compound	space group	method	result
NbK3Se4	#62	r2SCAN+rVV10	ρ 3.43 g/cm^3; formation energy ΔEcp relative to the most competing phases -99 meV per atom; atomization energy per atom 3.86 eV per atom
InSiS3	#162	r2SCAN+rVV10	ρ 3.64 g/cm^3; formation energy ΔEcp relative to the most competing phases -1 meV per atom; atomization energy per atom 4.06 eV per atom
Zr4N3	#12	r2SCAN meta-GGA	ρ 6.97 g/cm^3; atomization energy per atom 7.01 eV per atom; DOS(EF) 0.359 per eV per atom
Ta2ThO7	#63	r2SCAN meta-GGA	ρ 9.68 g/cm^3; formation energy ΔEcp relative to the most competing phases 107 meV per atom; atomization energy per atom 7.51 eV per atom